1. nickel monoaluminide (NiAl) (Pm3̄m, cubic), atomic Cl_ads on the (110) face, unreconstructed, with the step along [1-11], on the vicinal (5 4 -1) surface with terraces 10.5 Å wide, one Cl per 9.9 Å of step, with Cl at the step, bonded to 1 Al of the step's edge and 1 Ni of the step's edge: PBEsol height over the unrelaxed step-edge position, the lower of the 2 distinct values 1.58 Å, vertical distance above the unrelaxed step edge, larger of 2 distinct values 1.61 Å, offset beyond the unrelaxed step edge, measured toward the lower terrace, lesser of 2 distinct values 0.69 Å, in-plane distance from the unrelaxed step edge towards the lower terrace, maximum of 2 distinct values 0.78 Å, nearest-neighbor Cl–Al distance (smaller of 2 distinct values) 2.23 Å, longer of the 2 distinct Cl–Al nearest-neighbour distances 2.24 Å
2. tungsten (W) (Im3̄m, cubic), Sn impurity on the (110) surface, unreconstructed, with the step along [1-11], on the vicinal (5 4 -1) surface with terraces 11.6 Å wide, one Sn per 8.2 Å of step, with Sn in place of a top-layer W atom at the step's foot: PBEsol (remark: the guest largely left this site as it relaxed) height relative to the unrelaxed step edge -1.14 Å, lateral position relative to the bulk-terminated step edge (lower-terrace side positive) 1.90 Å, d_min(Sn-W) 2.70 Å
3. Ir (Fm-3m), solute Al on the (111) surface, unreconstructed, with the B step (close-packed, with a triangular microfacet), on the vicinal (332) surface with terraces 12.5 Å wide, one Al per 8.1 Å of step, with Al in place of a step-edge Ir atom: PBEsol height relative to the unrelaxed step edge -0.08 Å, lateral position relative to the bulk-terminated step edge (lower-terrace side positive) -0.14 Å, d_min(Al-Ir) 2.61 Å